With HISS, we obtain for oxygen interstitial (O_i) in amorphous InGaZnO<sub>4</sub> (peroxo site, q = 0 geometry: d(O–Ga) = 1.94 Å, d(O–In) = 2.21 Å, d(O′–In) = 2.10 Å, d(O′–Zn) = 2.17 Å) (remark: a learned potential made the glass; not checked against measurements, and a related check on crystals missed; one site in one model) an E<sub>CBM</sub> - E(0/−2) of 1.71 eV and an E(0/−2) - E<sub>VBM</sub> of 1.56 eV.